| Crystal | Space group | Theory | Cell volume per atom [A^3/atom] |
|---|---|---|---|
| WGe2SiO8 | Cmm2 | r2SCAN | 9.5 |